Computed values

[r²SCAN] Y2CuAl3(11-20) (space group No. 156), 6.6 Å thick film: work function = 3.9 eV
[HSE] BaNiSnGe2(100) (space group No. 107), 4.6 Å thick film: work function = 3.5 eV